Calculated properties

transition-state theory with Eckart tunneling on PW6B95-D3(BJ)//ωB97X-D3(BJ) gives the vapor-phase oxidative insertion of the acetylacetonate complex Ir(acac) into SiH₂Cl₂ yielding Ir(SiH₂Cl)(acac)Cl (acac: acetylacetonate) (remark: the same calculation in ωB97M-V missed its lab check on rates; in ωB97M-V at 300 °C it's limited by collisions, so only an upper bound; overstated, as the saddle lies below the reactants; may be far slower at low pressure) a log10 rate constant (cm3 molecule-1 s-1, 100 °C, high-P limit) of -9.6, a log10 rate constant (cm3 molecule-1 s-1, 200 °C, high-P limit) of -9.5, a log10 rate constant (cm3 molecule-1 s-1, 300 °C, high-P limit) of -9.5 and a log10 rate constant (cm3 molecule-1 s-1, 400 °C, high-P limit) of -9.5.

HSE06 ΔSCF on r2SCAN geometries gives an O atom (neighbours Ga at 1.80 Å (which has 4 O), Ga at 1.84 Å (4 O), Zn at 2.03 Å (4 O)) in low-density non-crystalline InGaZnO₄ (mass density 4.75 g/cm³) (sample 6, generated by quenching, no defect introduced) (remark: not checked against measurements; a learned potential made the glass) an O 1s core-level shift (CLS) from the mean O binding energy in the pristine film of 0.14 eV.

ωB97X-D3(BJ) gives the reactant complex of the gas-phase reaction Hf(CH3)2Cp2 + Si(OH)2(OSiH3)2 → Hf(OSi(OH)(OSiH3)2)(CH3)Cp2 + CH4 (singlet; second reactant: a molecular model of a geminal silanol; surface modeled: silica) a scissile Hf–C bond distance of 2.27 Å, a Mayer bond index of the Hf-C bond that the reaction cleaves of 1.01, a scissile H–O bond distance of 0.97 Å, a Mayer bond index of the H-O bond that the reaction cleaves of 0.88, a hafnium–oxygen distance for the bond that the reaction forms of 4.10 Å and a Mayer bond order of the Hf–O bond formed in the reaction of 0.00.

ωB97X-D3(BJ) predicts that gaseous ClF3⁺ (doublet, cation of: chlorine trifluoride) has a Hirshfeld charge of the chlorine atom of 0.81 e, a least positive fluorine partial atomic charge (Hirshfeld) of 0.04 e, a most positive Hirshfeld charge on a single F atom of 0.10 e, a Hirshfeld Nα − Nβ for the Cl atom of 0.47, a lowest Hirshfeld spin population on a single F atom of 0.05 and a highest F Hirshfeld spin population of 0.24.

r2SCAN+rVV10 gives the reaction N-H* + ZrCl4 → N-ZrCl3* + HCl (first ligand exchange) on SiO₂(101) (α-cristobalite, 4.9 NH₂/nm²) (slab area 1.63 nm² per cell) (remark: the surface is metastable, as it has a lower form) a highest occupied level of the slab relative to the vacuum level after the reaction and removal of any gaseous product of -6.99 eV, a position of the reacted slab's lowest empty electronic state relative to E_vac after release of any product gas of -2.62 eV and a shift in the cell's dipole toward the vacuum after the step and purge of any gaseous product, referenced to the pre-step surface of -1.42 e Å.

r2SCAN+rVV10 on rescaled rev-vdW-DF2 geometries gives titanium incorporated substitutionally at one site in the highest atomic plane of the stepped rhodium (211) surface (remark: the same calculation in rev-vdW-DF2 missed its lab check on pure metals; the slab may have a lower magnetic state) an energy to replace one rhodium atom with titanium using the elemental solids as reservoirs of -2.28 eV and a ΔE_seg (this site minus the equivalent site at 4.5 Å depth) of 0.09 eV.

transition-state theory on optB88-vdW//r2SCAN+rVV10 gives the reaction O-H* + Ru(EtCp)(dmpd) → O-Ru(dmpd)* + EtCpH (Ru(EtCp)(dmpd) = (2,4-dimethylpentadienyl)(ethylcyclopentadienyl)ruthenium) on a-HfO₂ with a surface OH coverage of 6.7 per nm² (lateral cell area 1.19 nm², under 10 Pa of gas) (remark: r2SCAN+rVV10 missed its lab check on sticking probabilities; crowded by its periodic images; one patch of a glass that a learned potential made; with estimated vibrations) a log10 of the rate constant from the adsorbed state in s⁻¹ at 250 °C of -6.2.

LAK on r2SCAN geometries gives an O vacancy (charge +1; the missing O was bonded to 4 In; nearest metals In at 1.8 Å, In at 2.1 Å, In at 2.2 Å, In at 2.6 Å and In at 3.6 Å) in amorphous In-Ga-Zn oxide (In:Ga:Zn = 4:1:1) (remark: not checked against measurements; a learned potential made the glass; this form is never the stable one in HSE06) an rms EPR linewidth ΔB_rms (whole pattern, In, Ga and H hyperfine structure) of 205.7 mT, a standard deviation σ of the entire In, Ga and H hyperfine pattern in ESR after removing the nucleus with the largest contribution of 62.8 mT and a spin participation ratio (as a fraction of a cell of about 170 atoms) of 0.063.

HSE06 on r2SCAN geometries predicts that an In atom (neighbours O at 2.07, 2.10, 2.14, 2.16 and 2.24 Å; nearest metal In at 3.28 Å; 3.49 Å from the defect) at an O vacancy (charge +1; the missing O was bonded to 2 In, 1 Ga and 1 Zn; nearest metals Zn at 1.9 Å, In at 2.2 Å, Ga at 2.4 Å, In at 2.6 Å and Zn at 3.1 Å) in amorphous In-Ga-Zn-O (In:Ga:Zn = 2:1:2) (remark: not checked against measurements; a learned potential made the glass; it may ionize in a larger cell; this method's Ga and In couplings were 30 to 70% too small in two measured radicals; the isotropic part lacks core polarization; this form is never the stable one in HSE06) has an isotropic hyperfine interaction with the indium-115 nucleus of 125 MHz, a smallest-magnitude eigenvalue of the In-115 hyperfine matrix of 124 MHz, a principal hyperfine parameter Aii of ¹¹⁵In (second largest in magnitude) of 125 MHz and a largest-magnitude principal value of the ¹¹⁵In hyperfine tensor of 126 MHz.

HSE06-D3(BJ)//r2SCAN+rVV10 predicts that the reaction O-H* + BCl3 → O-BCl2* + HCl (first ligand exchange) on hydroxylated α-Al₂O₃ substrate, (0001) face, bridging OH site density 15.3 nm⁻² (periodic surface cell, 1.37 nm²) (remark: not checked against measurements) has an E_ads before reaction (negative = bound) of -1.65 eV.

LAK on r2SCAN geometries gives an O atom (bonded to 1 In, 1 Ga and 1 Zn; 1.72 Å from the defect) at interstitial H (charge -1; as a hydroxyl; nearest metals Zn at 2.4 Å, Zn at 2.6 Å, Zn at 2.6 Å, Ga at 2.7 Å and In at 2.7 Å) in amorphous In-Ga-Zn-O (In:Ga:Zn = 1:1:4) (remark: such values missed their lab check; a learned potential made the glass; the structure isn't a minimum in HSE06; it may ionize in a larger cell; metals trap two of the electrons, and in HSE06 such forms are almost never as stable as charge +1) a ¹⁷O quadrupole coupling constant (C_Q) of 4.18 MHz.

transition-state theory on optB88-vdW//r2SCAN+rVV10 predicts that the reaction [C5H7O2]* + HfCp2Me2 → Me* + [C5H7O2]Hf(C5H5)2Me (HfCp2Me2 = bis(cyclopentadienyl)dimethylhafnium) at a full inhibitor layer of acetylacetone (enol) (bound by Hacac + NH2* → C5H7O2* + NH3; 3.4 per nm²) on a-Si₃N₄ with 4.3 NH₂/nm² and 4.3 NH/nm² (lateral cell area 1.16 nm², under 10 Pa of gas) (remark: not checked against measurements; from a constrained structure, not a true saddle; its edge-sharing tetrahedra may be unusually reactive; one patch of a glass that a learned potential made; the slab has a lower form; with estimated vibrations) has a kB T² d ln k/dT for the reaction from the adsorbed state at 250 °C of 5.18 eV, a log10 of the rate constant from the adsorbed state in s⁻¹ at 250 °C of -38.9 and a log10 of the probability of reaction per gas-surface collision at 250 °C of -49.0.

rev-vdW-DF2 gives the breakup of adsorbed Al(CH₃CH(CH₂)CH₃)I into surface-bound AlI and CH₃CH(CH₂)CH₃ fragments on the Al/Sc-terminated (111) face of Al₃Sc (remark: this method missed its lab check) a reaction barrier measured from the adsorbed reactant of 1.24 eV.

r2SCAN+rVV10+SOC gives a vacancy on an inner site of S in free-standing monolayer TiS3 (remark: a shallow level, mostly set by the cell's size; depends on the cell's size; the same atoms are lower as another defect; such values missed their lab check) a donor level (+1/0) above Ev of 0.25 eV, a donor level (+1/0) below Ec of 0.27 eV and a vacuum-aligned ε(+1/0) of -5.34 eV.

rev-vdW-DF2 predicts that an ordered monolayer of the thiol C12H10S (R-SH → RS* + ½ H2, R = biphenyl-4-yl) on clean platinum (111) surface (remark: not checked against measurements; a small difference, which magnifies errors) has an incremental reaction energy per added molecule (3.75 → 4.28 nm⁻², negative if exothermic) of -1.1 eV and an incremental reaction energy per added molecule (4.28 → 5.00 nm⁻², negative if exothermic) of 0.2 eV.

PBE0-D3(BJ)//ωB97X-D3(BJ) gives the gas-phase ion-pair formation e⁻ + HfF4(py) → HfF3(py)⁺ + F⁻ + e⁻ (py: pyridine) (remark: not checked against measurements) a thermochemical threshold at 0 K of 8.79 eV.

r2SCAN meta-GGA predicts that a regular Si-Si bond + H near the SiO₂/Si(001) interface (model 3) (d_int = 1.6 Å (in Si, from interface #1)) (remark: one site in one model; the passivant doesn't stay bonded at the defect; the defect moves or rebonds away from this site; the same calculation in HSE06 missed its lab check) has a Fermi energy relative to the Si VBM at which charge states +1 and 0 are equally stable of 0.06 eV.

r2SCAN+rVV10 predicts that Ti-doped monoclinic ZrO₂ (P21/c) with 12.5% of cation sites substituted (+2% biaxial strain relative to the polar phase's (111) plane, lowest-energy orientation for this phase, one Zr₂₈Ti₄O₆₄ SQS cell) has a theoretical density of 5.874 g cm⁻³ and an ω_eff of the polar phonons of 322 cm-1.

RPBE gives the Mo adatom on the bcc Mo(211) surface (unreconstructed) (remark: the same calculation in r2SCAN missed its lab check) an energy barrier to migration parallel to [1̄11] of 0.61 eV, a Q (E_form + E_mig, diffusion ∥ [1̄11]) of 1.53 eV, a migration barrier across [1̄11] of 1.14 eV and a diffusion activation energy (formation + migration) across [1̄11] of 2.06 eV.

ωB97M-V//ωB97X-D3(BJ) predicts that the gas-phase dissociation VO(NH2)⁺ → VO⁺ + NH2 (remark: not checked against measurements) has a dissociation energy at 0 K of 3.12 eV.

rev-vdW-DF2 gives an adlayer of atomic C on N/Ti-terminated TiN(100) (1.07 nm² cell) (remark: not checked against measurements; the surface itself rearranges) a mean formation energy per adsorbate at 5.6 per nm², against CH₄(g) and H₂(g) of 3.34 eV, a mean formation energy per adsorbate at 9.3 per nm², against CH₄(g) and H₂(g) of 3.48 eV and a mean formation energy per adsorbate at 11.2 per nm², against CH₄(g) and H₂(g) of 3.59 eV.

r2SCAN-D4//ωB97X-D3(BJ) gives the gas-phase dissociative ionization e⁻ + Hf(SMe)4 → Hf(SMe)3⁺ (rearranged) + SMe + 2 e⁻ (remark: not checked against measurements) a thermochemical threshold at 0 K of 10.06 eV.

PBE0-D3(BJ)//ωB97X-D3(BJ) gives the gas-phase dissociative electron attachment e⁻ + SeH(OtBu) → SeH⁻ + OtBu (remark: not checked against measurements) a thermochemical threshold at 0 K of 0.02 eV.

r2SCAN meta-GGA gives one F atom replacing one O atom in amorphous Ga-Zn oxide (Ga:Zn atomic ratio 5:1) (at the oxygen site whose three bonds to gallium measured 1.82, 1.84 and 1.95 Å before defect formation) (remark: a learned potential made the glass; not checked against measurements; one site in one model; may include the glass's own relaxation; the ion has left its site, so it's more like an interstitial near a neutral vacancy) a transition level (+1/-1) below Ec of -0.12 eV.

DD-r2SCAN predicts that the La_Zr defect in zirconium orthosilicate in #141 (ground-state configuration in each charge state) (remark: the supercell may bias an open shell's anisotropy; not checked against measurements) has a dE_f/dε for biaxial strain in the (001) plane, tension positive, q = 0 of -311 meV/%, a strain derivative of the defect formation energy for uniaxial stress along [100] (tensile strain positive), charge state 0, minimum over defect orientations of -156 meV/% and a maximum ∂E_form/∂ε over orientations, uniaxial tension along [100] with lateral relaxation, charge state 0 of -139 meV/%.

r2SCAN+rVV10//rev-vdW-DF2 predicts that CH₃CHO adsorbed on the W (110) facet (remark: the same calculation in rev-vdW-DF2 missed its lab check on binding energies) has a harmonic-oscillator adsorption free energy at 10 Pa, 200 °C of -1.24 eV, a harmonic-oscillator adsorption free energy at 10 Pa, 300 °C of -0.97 eV and a harmonic-oscillator adsorption free energy at 10 Pa, 400 °C of -0.70 eV.

HSE06 hybrid DFT gives the As_Hf defect in zircon-type hafnium orthosilicate (remark: a charge may not be stable; this method missed its lab check on levels) a zero-phonon line for electron capture in charge state 0 of 5.23 eV, a relaxation energy for electron capture in charge state 0 of 1.15 eV, an avg. phonon energy (e⁻ capture at q = 0) of 91 meV, a classical NMP barrier (e⁻ capture, initial charge state 0) of 3.60 eV, an emission peak energy for radiative electron capture in charge state 0 of 4.08 eV and an emission FWHM at 300 K for electron capture in charge state 0 of 0.79 eV.

HSE06 hybrid DFT predicts that C_i near the SiO₂/4H-SiC(112̄0) interface (6.4 Å into the 4H-SiC from interface 1, bonded to 1 C + 2 Si at charge +2, bonded to 1 C + 3 Si at charge -2) (remark: one site in one model; this method missed its lab check) has a thermodynamic transition level ε(+2/+1) relative to the 4H-SiC valence band maximum of 0.89 eV, a depth of the +2/+1 charge transition level below the conduction band edge of 4H-SiC of 2.24 eV, a +2/+1 trap level above the valence band edge of amorphous SiO₂ of 3.27 eV, a depth of the (+2/+1) defect level below the conduction band edge of amorphous SiO₂ of 4.20 eV, a thermodynamic transition level ε(+1/0) relative to the 4H-SiC valence band maximum of 1.61 eV and a depth of the +1/0 charge transition level below the conduction band edge of 4H-SiC of 1.53 eV.

ωB97M-V//ωB97X-D3(BJ) gives the gas-phase DI process e⁻ + GaCl₂(AsH₃) → 2e⁻ + GaCl₂⁺ + AsH₃ (remark: not checked against measurements) a thermochemical threshold at 0 K of 8.44 eV.

r2SCAN-D4//ωB97X-D3(BJ) predicts that the gas-phase dissociative electron attachment e⁻ + ZnMe(NHtBu) → Zn(NHtBu)⁻ + CH3 (remark: not checked against measurements) has a thermochemical threshold at 0 K of 1.81 eV.

ωB97M-V/SMD//B3LYP-D4 with no outer waters gives the aqueous conversion of [TaCl2(OH)4]⁻ (octahedral, singlet) to [TaOCl2(OH)2]⁻ (square pyramidal, singlet) (H₂O(l) used to balance the equation) (remark: not checked against measurements) a standard Gibbs energy change at 25 °C of 17.1 kJ mol⁻¹.

PBEsol on HSE06 geometries gives the Va_Sn defect in rutile stannic oxide in #136 (charge -3, spin 1/2, about C1 symmetry, nucleus: Sn with 6 O at 2.06 to 2.07 Å, 3.56 Å from the atom with the most spin) a spin density integrated over the atom's Voronoi cell of -0.001 electrons.